DFT results

crystal  symmetry  case  functional  result
monoclinic Co9Y2Li3O18  C2/m, monoclinic  -  r²SCAN  LTC in the direction of easiest heat flow at 300 K from the phonon Boltzmann equation at the r2SCAN level 33.38 W m-1 K-1; phonon MFP at 50% of cumulative κL at 300 K from the Boltzmann transport equation with r2SCAN 36.7 nm; isotopically pure average lattice thermal conductivity at 300 K (r2SCAN, BTE) 23.66 W m-1 K-1; four-phonon scattering fraction for heat-carrying modes at 300 K from the Boltzmann transport equation with r2SCAN 8 %
tetragonal tin dioxide  I4/m, tetragonal  temperature: 300  r²SCAN  LTC in the direction of easiest heat flow at 300 K from the phonon Boltzmann equation at the r2SCAN level 46.36 W m-1 K-1; lattice thermal conductivity along the least conductive direction at 300 K (r2SCAN) 14.21 W m-1 K-1; lattice thermal conductivity anisotropy κ_max/κ_min at 300 K (r2SCAN) 3.3; isotopically pure average lattice thermal conductivity at 300 K (r2SCAN, BTE) 25.89 W m-1 K-1; mode-averaged phonon linewidth normalized by frequency at 300 K with the r2SCAN meta-GGA 0.8 %; relative coherence contribution to the lattice thermal conductivity at 300 K (BTE, r2SCAN) 1 %
tetragonal PtGe2O6  P42/mnm, tetragonal  temperature: 300, grain: 20  r²SCAN  LTC in the direction of easiest heat flow at 300 K from the phonon Boltzmann equation at the r2SCAN level 43.86 W m-1 K-1; isotopically pure average lattice thermal conductivity at 300 K (r2SCAN, BTE) 36.97 W m-1 K-1; four-phonon scattering fraction for heat-carrying modes at 300 K from the Boltzmann transport equation with r2SCAN 4 %; phonon MFP at 50% of cumulative κL at 300 K from the Boltzmann transport equation with r2SCAN 89.7 nm
tetragonal AlGaBeSe4  I-4, tetragonal  -  r²SCAN  LTC in the direction of easiest heat flow at 300 K from the phonon Boltzmann equation at the r2SCAN level 14.80 W m-1 K-1; phonon MFP at 50% of cumulative κL at 300 K from the Boltzmann transport equation with r2SCAN 116.8 nm; isotopically pure average lattice thermal conductivity at 300 K (r2SCAN, BTE) 13.75 W m-1 K-1; four-phonon scattering fraction for heat-carrying modes at 300 K from the Boltzmann transport equation with r2SCAN 5 %
orthorhombic palladium dioxide  Pnnm, orthorhombic  temperature: 300  r²SCAN  LTC in the direction of easiest heat flow at 300 K from the phonon Boltzmann equation at the r2SCAN level 138.88 W m-1 K-1; lattice thermal conductivity along the least conductive direction at 300 K (r2SCAN) 77.36 W m-1 K-1; lattice thermal conductivity anisotropy κ_max/κ_min at 300 K (r2SCAN) 1.8; isotopically pure average lattice thermal conductivity at 300 K (r2SCAN, BTE) 110.70 W m-1 K-1; mode-averaged phonon linewidth normalized by frequency at 300 K with the r2SCAN meta-GGA 0.3 %; relative coherence contribution to the lattice thermal conductivity at 300 K (BTE, r2SCAN) 0.0 %
orthorhombic GaZn3CuS5  C2221, orthorhombic  temperature: 300  r²SCAN  LTC in the direction of easiest heat flow at 300 K from the phonon Boltzmann equation at the r2SCAN level 16.25 W m-1 K-1; isotopically pure average lattice thermal conductivity at 300 K (r2SCAN, BTE) 15.77 W m-1 K-1; four-phonon scattering fraction for heat-carrying modes at 300 K from the Boltzmann transport equation with r2SCAN 15 %; phonon MFP at 50% of cumulative κL at 300 K from the Boltzmann transport equation with r2SCAN 317.2 nm
α-cadmium chromate  -  temperature: 300  r²SCAN  LTC in the direction of easiest heat flow at 300 K from the phonon Boltzmann equation at the r2SCAN level 5.20 W m-1 K-1; lattice thermal conductivity along the least conductive direction at 300 K (r2SCAN) 2.68 W m-1 K-1; lattice thermal conductivity anisotropy κ_max/κ_min at 300 K (r2SCAN) 1.9; isotopically pure average lattice thermal conductivity at 300 K (r2SCAN, BTE) 3.78 W m-1 K-1; mode-averaged phonon linewidth normalized by frequency at 300 K with the r2SCAN meta-GGA 3.3 %; relative coherence contribution to the lattice thermal conductivity at 300 K (BTE, r2SCAN) 6 %
CaY2CBr4  P-3m1  temperature: 300  r2SCAN+rVV10  LTC in the direction of easiest heat flow at 300 K from the phonon Boltzmann equation at the r2SCAN level 5.01 W m-1 K-1; isotopically pure average lattice thermal conductivity at 300 K (r2SCAN, BTE) 3.55 W m-1 K-1; four-phonon scattering fraction for heat-carrying modes at 300 K from the Boltzmann transport equation with r2SCAN 8 %; phonon MFP at 50% of cumulative κL at 300 K from the Boltzmann transport equation with r2SCAN 19.9 nm
Na3Y2Co9O18  C2/m  temperature: 300  r²SCAN  LTC in the direction of easiest heat flow at 300 K from the phonon Boltzmann equation at the r2SCAN level 33.62 W m-1 K-1; isotopically pure average lattice thermal conductivity at 300 K (r2SCAN, BTE) 23.47 W m-1 K-1; four-phonon scattering fraction for heat-carrying modes at 300 K from the Boltzmann transport equation with r2SCAN 5 %; phonon MFP at 50% of cumulative κL at 300 K from the Boltzmann transport equation with r2SCAN 31.4 nm
AgIn2S3Br  Imm2  temperature: 300  r²SCAN  LTC in the direction of easiest heat flow at 300 K from the phonon Boltzmann equation at the r2SCAN level 1.06 W m-1 K-1; lowest directional κL at 300 K (r2SCAN, phonon BTE) 0.89 W m-1 K-1; max-to-min anisotropy ratio of the phonon thermal conductivity at 300 K from r²SCAN BTE calculations 1.19; isotopically pure average lattice thermal conductivity at 300 K (r2SCAN, BTE) 0.97 W m-1 K-1; mode-averaged phonon linewidth normalized by frequency at 300 K with the r2SCAN meta-GGA 5.2 %; r2SCAN coherence fraction κC/(κP + κC) at 300 K 22 %
trigonal UAl2O6  P-31m, trigonal  temperature: 300  r²SCAN  LTC in the direction of easiest heat flow at 300 K from the phonon Boltzmann equation at the r2SCAN level 22.18 W m-1 K-1; lowest directional κL at 300 K (r2SCAN, phonon BTE) 21.79 W m-1 K-1; max-to-min anisotropy ratio of the phonon thermal conductivity at 300 K from r²SCAN BTE calculations 1.02; isotopically pure average lattice thermal conductivity at 300 K (r2SCAN, BTE) 21.95 W m-1 K-1; mean fractional phonon linewidth at T = 300 K from r²SCAN Boltzmann transport calculations 0.9 %; relative coherence contribution to the lattice thermal conductivity at 300 K (BTE, r2SCAN) 2 %
cubic cobalt triantimonide  Im-3, cubic  -  r²SCAN  LTC in the direction of easiest heat flow at 300 K from the phonon Boltzmann equation at the r2SCAN level 12.66 W m-1 K-1; phonon MFP at 50% of cumulative κL at 300 K from the Boltzmann transport equation with r2SCAN 196.6 nm; isotopically pure average lattice thermal conductivity at 300 K (r2SCAN, BTE) 12.80 W m-1 K-1; four-phonon scattering fraction for heat-carrying modes at 300 K from the Boltzmann transport equation with r2SCAN 3 %